Calculated properties

(110)-oriented Fe5Pt2PdNi2 surface in Pmmm, slab thickness = 6.4 Å by HSE12s → calculated E_gap 0.00 eV
(100)-oriented V5Pd surface in C2/m, slab thickness = 8.9 Å by DFT-HSE06 → calculated E_gap 0.00 eV
Sn5HgSe6 in C2/m, (010) surface, 6.3 Å film by optPBE-vdW → calculated E_gap 0.00 eV
Si4As3NO2 in P1 by TM → calculated E_gap 1.46 eV
FeCuSb2Te2 in Pmc21 by HISS (remark: not the ground state; doubtful) → calculated E_gap 0.48 eV
V2MoSi2 in P4/mbm by LAK → calculated E_gap 0.00 eV
(101)-oriented PtIn2 surface in I4/mcm, slab thickness = 6.4 Å by DFT-HSE06 → calculated E_gap 0.00 eV
Al2InGaN4 in Cm by DFT-HSE06 → calculated E_gap 2.69 eV
Cs2BiF6 in Fm-3m by DFT-HSE06 → calculated E_gap 0.00 eV
TiFeAs in P-62m by DFT (LDA) → calculated E_gap 0.00 eV
Nb4Ir5 in I4/mmm by TM → calculated E_gap 0.00 eV
(110)-oriented Fe5Pt4Ni surface in Pmmm, slab thickness = 8.6 Å by optPBE-vdW → calculated E_gap 0.00 eV
(010)-oriented La5AuSn2 surface in Pbam, slab thickness = 12.8 Å by DFT-HSE06 → calculated E_gap 0.00 eV
Ag2VPO6 in C2/m by HLE16 → calculated E_gap 1.47 eV
(0001)-oriented NbNi3 surface in P63/mmc, slab thickness = 6.4 Å by TASK → calculated E_gap 0.00 eV
CaAuSb, (10-10)-oriented slab, thickness of about 8 Å, with substitution of the outermost Au by Ag by DFT-PBEsol → calculated E_gap 0.00 eV